Computed values

crystal & symmetry & system & measured & method & energy of formation [eV/atom] \\
\hline
Sr2ZrPbO6 & #99 & - & - & PBE & -2.4 \\
CrF3 & #167 & moments aligned ferromagnetically & CrF3 (R-3c): formation enthalpy -1110 kJ/mol (298 K) & PBEsol & -2.6 \\
HfRuSi & #216 & - & - & r²SCAN & -0.5 \\
CdAuAlSe4 & #160 & - & - & PBEsol & -0.3 \\